the gas-phase oxidative addition NbCp(CO)3 + SiH2Cl2 → NbH(SiHCl2)Cp(CO)3 | ωB97X-D3(BJ) | Hirshfeld charge on the Nb in the first reactant 0.40 e | Si-H distance (reacting bond in the second reactant) 1.47 Å | Si-H Mayer bond order (reacting bond in the second reactant) 0.94 | Hirshfeld charge on the Si in the second reactant 0.35 e